Computed values

C16H19BrO3S (space group P-1); HSE06; computed minimum direct energy gap: 4.20 eV; computed SOC-corrected band gap: 4.20 eV
Cm2SiCl2 (space group P-3m1); HSE06; computed minimum direct energy gap: 0.37 eV; computed SOC-corrected band gap: 0.32 eV